compound; symmetry; system; lab value; method; result
PtN2O2; R-3m; biaxially strained by +1.5% in the (0001) plane; -; HSE06+D3; "a-axis length 3.168 Å; D_calc 6.033 g/cm3; nearest-neighbor distance averaged over all atoms 1.660 Å; d_min(Pt–first shell) 2.032 Å; maximum distance from Pt to its first-shell neighbors 2.032 Å; out-of-plane strain normal to (0001) -1.085 %"
Sc3ZrSn2; P-4m2; -; -; r2SCAN meta-GGA; "a-axis length 4.260 Å; lattice parameter c 7.848 Å; D_calc 5.403 g/cm3; nearest-neighbor distance averaged over all atoms 3.007 Å"
Fr3CsPt2H4; Amm2; biaxially strained by +1.5% in the (100) plane; -; HSE06 hybrid DFT; "a-axis length 6.374 Å; lattice parameter b 6.517 Å; lattice parameter c 13.89 Å; D_calc 6.887 g/cm3; nearest-neighbor distance averaged over all atoms 2.279 Å; d_min(Fr–first shell) 3.192 Å"
GaAl3N4; R-3m; -; -; r2SCAN meta-GGA; "a-axis length 2.887 Å; lattice parameter c 28.31 Å; D_calc 5.039 g/cm3; nearest-neighbor distance averaged over all atoms 2.033 Å"
C4O6; P21/c; at 4 gigapascals; -; r2SCAN+D3(BJ); "a-axis length 4.474 Å; lattice parameter b 5.458 Å; lattice parameter c 8.598 Å; D_calc 2.513 g/cm3; nearest-neighbor distance averaged over all atoms 1.276 Å; d_min(O–first shell) 1.188 Å"
Rb2Li2TeSe; Imma; +2% uniaxial strain along [001]; -; r2SCAN meta-GGA; "a-axis length 6.742 Å; lattice parameter b 6.778 Å; lattice parameter c 15.77 Å; D_calc 3.606 g/cm3; nearest-neighbor distance averaged over all atoms 3.000 Å; d_min(Te–first shell) 2.900 Å"
GaAlTe2; Pnma; -; -; r2SCAN meta-GGA; "a-axis length 6.849 Å; lattice parameter b 4.226 Å; lattice parameter c 16.81 Å; D_calc 4.805 g/cm3; nearest-neighbor distance averaged over all atoms 2.716 Å"
FePt2Ni; P4/mmm; biaxially strained by +1% in the (001) plane; unstrained FePt2Ni (ferronickelplatinum, P4/mmm): a = 3.871, c = 3.635 Å, density 15.39 g/cm³ (calculated from X-ray cell); r2SCAN meta-GGA; "a-axis length 3.893 Å; lattice parameter c 3.599 Å; D_calc 15.37 g/cm3; nearest-neighbor distance averaged over all atoms 2.651 Å; d_min(Fe–first shell) 2.651 Å; maximum distance from Fe to its first-shell neighbors 2.753 Å"
ScIn2AlN4; R-3m; -; -; r2SCAN meta-GGA; "a-axis length 3.174 Å; lattice parameter c 31.04 Å; D_calc 6.579 g/cm3; nearest-neighbor distance averaged over all atoms 2.211 Å; d_min(In–first shell) 2.296 Å; maximum distance from In to its first-shell neighbors 2.320 Å"
ZrWN2; P-6m2; -; -; r2SCAN meta-GGA; "a-axis length 3.650 Å; lattice parameter c 4.424 Å; D_calc 9.861 g/cm3; nearest-neighbor distance averaged over all atoms 2.107 Å"
SnGe7Si4; P1; biaxially strained by +0.8% in the (001) plane; -; r2SCAN meta-GGA; "a-axis length 6.992 Å; lattice parameter b 6.992 Å; lattice parameter c 6.925 Å; D_calc 4.448 g/cm3; nearest-neighbor distance averaged over all atoms 2.424 Å; d_min(Sn–first shell) 2.582 Å"
Sc2SiGe; Amm2; -; -; r2SCAN meta-GGA; "a-axis length 3.711 Å; lattice parameter b 4.005 Å; lattice parameter c 9.983 Å; D_calc 4.267 g/cm3; nearest-neighbor distance averaged over all atoms 2.639 Å; d_min(Ge–first shell) 2.514 Å"